Calculated properties

Task: estimate the r²SCAN+U result for NaFeCr2O8 in C2/m.
Answer: electron density-of-states effective mass 8.8 mₑ, N_C (300 K) 6.6e+20 cm^-3, energy difference from the first conduction band to the next with the same spin 0.06 eV, hole effective mass m_h* 2.9 mₑ, m_h* (DOS) 3.3 mₑ and hole effective density of states (Nv) at 300 K 1.5e+20 cm^-3

Q: What does r2SCAN meta-GGA give for FeAgZn₂ intermetallic in R3̄m, #166?
A: The position of the reflectivity dip is 460 nm and the reflectance at the dip is 51 %.

Task: estimate the r2SCAN meta-GGA result for vanadium gallium carbide (V₅GaC₂) in Immm, #71 (remark: metallic, and in good metals electrons carry most of the heat).
Answer: K/G 2.02, longitudinal sound velocity 7.74 km s⁻¹, speed of sound (transverse waves) 4.23 km s⁻¹, average speed of sound 4.71 km s⁻¹, Debye temp. 625 K and amorphous limit of the lattice thermal conductivity 1.8 W/m·K

Q: What does r2SCAN meta-GGA give for SrPt5Al2 in Immm?
A: The bare conduction-electron plasma energy E_p is 4.70 eV, the minimum unscreened ħω_p over polarizations is 3.68 eV, the solar absorptance of an opaque sample is 41 %, the T_lum (film thickness 10 nm) is 19 %, the bandwidth of hyperbolic dispersion is 0.00 eV and the interband ε_2 averaged over 800–2500 nm is 28.